Simulation summary

According to B3LYP-D4/C-PCM with 12 explicit outer waters, [Fe(C<sub>2</sub>H<sub>3</sub>O<sub>2</sub>)(OH)(H<sub>2</sub>O)<sub>4</sub>](aq) (octahedral, quintet, ligand bound by 1 carboxyl O; ligand, in any protonation state: acetate) (remark: a structure keeps a stray imaginary mode) has a mean coordination bond length ⟨Fe–O(carboxyl)⟩ of 2.137 Å, a mean iron–oxygen distance for coordinated OH⁻ of 2.008 Å, a ⟨r(Fe–OH2)⟩ of 2.252 Å, a number of hydrogen bonds donated to outer-sphere water molecules of 8 and a number of hydrogen bonds accepted from outer-sphere water molecules of 8.